Simulation summary

Zr3In2N2 (zirconium indium nitride) (P-3m1)
functional: r²SCAN+rVV10
ΔH_f: -1.23 eV per atom

MgZn3O4 (magnesium zinc oxide) (Pmn21)
functional: DFT-r2SCAN
ΔH_f: -1.95 eV per atom

CuP3Si2 (Cmc21)
functional: DFT-HSE06
calculated energy band gap: 1.38 eV

Ca6TiO8 (calcium titanium oxide) (Fm-3m)
functional: DFT-r2SCAN
cell volume per atom: 13.9 Å³/atom

Ra2AuI3 (P21/m)
functional: r²SCAN+rVV10
ΔH_f: -1.66 eV per atom

LaCoO3 (lanthanum cobalt oxide) (R-3c)
functional: DFT-r2SCAN
magnetic moment: 0.00 μ_B/atom
observed: LaCoO3 (phase not stated): saturation moment per atom 0.14 μB (film, 10 K, epitaxially strained on LSAT(111))

V8MnAl intermetallic (P4/m)
functional: DFT-r2SCAN
largest local moment: 2.67 μB
saturation magnetic polarisation J_s: 0.00 T
absolute DOS spin polarization at E_F: 0.00 %
min(E_non-FM) − E_FM: -11 meV per magnetic atom

TiFeCo intermetallic (Imma), (301)-oriented surface
functional: DFT-r2SCAN
vacuum work function: 3.96 eV

As2S2Se (P21/c)
functional: HISS
calculated HISS band gap: 2.12 eV
offset of the lowest direct gap above the band gap calculated with HISS: 0.10 eV
observed: As2S2Se (amorphous): optical gap 1.79 eV (298 K, glass; edge at 15% transmission, 0.178 cm thick (absorption about 8 cm-1), optical transmission)

CaSc7In8Te16 (calcium scandium indium telluride) (C2/m)
functional: DFT-r2SCAN
magnetic moment: 0.00 μ_B/atom

Li2BeO2 (lithium beryllium oxide) (I-42d)
functional: DFT-HSE06
calculated direct band gap: 7.48 eV

ClGeY(001) slab (P4/nmm)
functional: r²SCAN+rVV10
vacuum work function: 2.71 eV

Nb5MoTe4 (Cmmm)
functional: r²SCAN+rVV10
calculated energy band gap: 0.00 eV

AsFe4P3 (Pm)
functional: DFT-r2SCAN
cell volume per atom: 12.0 Å³/atom

AcPd4Au intermetallic (Cmmm)
functional: DFT-r2SCAN
shear modulus G: 45 GPa
Young's modulus: 122 GPa

PtGe2O6 (Pbcn)
functional: DFT-r2SCAN
density ρ: 8.31 g/cm³
energy relative to competing phases: 57 meV per atom
cohesive energy: 4.75 eV per atom

Cu3HfTa3O12 (P2/c)
functional: DFT-r2SCAN
remark: the magnetic order is undecided
largest local moment: 0.50 μB
saturation magnetic polarisation J_s: 0.11 T
absolute DOS spin polarization at E_F: 100 %
min(E_non-FM) − E_FM: 2 meV per magnetic atom

YAuO2 (yttrium gold oxide) (R-3m)
functional: r²SCAN, averaged at 300 K, over all directions
average effective mass of holes: 1.04 m₀

MgAl2O4 (magnesium aluminum oxide) (R3m)
functional: DFT-r2SCAN
density ρ: 3.56 g/cm³
energy relative to competing phases: 27 meV per atom
cohesive energy: 6.12 eV per atom
observed: MgAl2O4 (Fd-3m): density 3.6 g/cm³, cohesive energy 6.101 eV per atom

B2CdO4 (P63)
functional: DFT-HSE06
calculated direct band gap: 5.41 eV

K8N18O18Sc9Zr18(001) slab (Cm)
functional: the study of adsorption in HSE06+D4 (starting from r²SCAN's structures)
E_ads of CO (HSE06+D4): -0.35 eV

Li2V7Si4S16 (Pm)
functional: DFT-HSE06
calculated direct band gap: 2.74 eV

Re2BC (P-3m1)
functional: a learned potential, on a structure that the potential relaxed and DFT didn't
V_MLIP (MLIP-relaxed geometry, not DFT-relaxed): 10.13 Å³/atom
MLIP formation energy (MLIP-relaxed structure, no DFT relaxation): -0.133 eV per atom
MLIP energy above competing phases (MLIP-relaxed structure, no DFT relaxation): 46 meV per atom

Ge2HHf2 (Amm2)
functional: DFT-r2SCAN
ΔH_f: -0.44 eV per atom